DFT results

[r²SCAN] V4AlC3 MAX phase (space group P63/mmc): volume = 10.4 Å³ per atom
[r²SCAN] LiGeAsTe (space group Pca2₁): density = 4.43 g/cm³, cohesive energy = 3.08 eV/atom
[r²SCAN] Zr4SBr2 (space group R3m): density = 5.61 g/cm³, cohesive energy = 5.25 eV/atom, states at Fermi level = 0.321 per eV per atom
[r2SCAN+rVV10] HfSrN₂ (space group P6₃/mmc): lowest optical vibration at Γ = 57 cm⁻¹, highest vibration at Γ, with the longitudinal shift = 627 cm⁻¹, mean frequency of the polar vibrations = 138 cm⁻¹
[r²SCAN] GeSi₂C₃ (space group Cmc2₁) (remark: without LO-TO splitting): top optical phonon = 846 cm⁻¹
[r2SCAN+rVV10] CuSc₃N (space group R3̄c): net moment = 0.00 μB per atom
[r²SCAN] Ni₂La (space group I4₁/amd): energy of formation = -0.25 eV per atom [experiment: Ni2La (phase not stated): formation enthalpy = -59.9 kJ/mol]
[r2SCAN+rVV10] Sn₃I₈Cl₁₂ (space group C2): calculated Kane energy of the transition across the least direct gap = 0.00 eV
[optB86b-vdW] PbSbO₂I (space group I4mm): net moment = 0.00 μB per atom
[r²SCAN] Cu₃SbTe₄ (space group I4̄2m): density = 6.12 g/cm³, energy above competing phases = 4 meV/atom, cohesive energy = 3.00 eV/atom, states at Fermi level = 0.26 per eV per atom
[r²SCAN] Ga₃Rh₄SrGe₃ (space group P6̄m2): energy of formation = -0.55 eV per atom
[r²SCAN] NiTaB₂(210) (space group Pnma), spin-paired calculation: surface energy = 2.83 J/m²